Simulation summary

Formula & Symmetry & Method & Volume [Å³/atom] \\
\hline
Sn$_{3}$Cd$_{5}$ & P4/mmm, No. 123 & PBEsol & 23.3 \\
Nb$_{9}$Mo & P4/mmm, No. 123 & GFN1-xTB (tight binding) & 18.7 \\